| compound | symmetry | theory | direct absorption onset at α = 1 μm⁻¹ [eV] | computed absorption onset energy minus bandgap [eV] | direct absorption onset at α = 10 μm⁻¹ [eV] | α_direct at λ = 589 nm [per μm] | ideal solar cell efficiency for a 0.5 μm thick absorber with direct absorption only [%] |
|---|---|---|---|---|---|---|---|
| Na2PdF6 | P321 | r2SCAN shifted to the HSE06 gap | 4.69 | 0.08 | 4.91 | 0.00 | 0.0 |
| SrAg2(CO3)2 | P-3 | r2SCAN+rVV10 shifted to the HSE06 gap | 4.81 | 0.80 | 6.49 | 0.00 | 0.0 |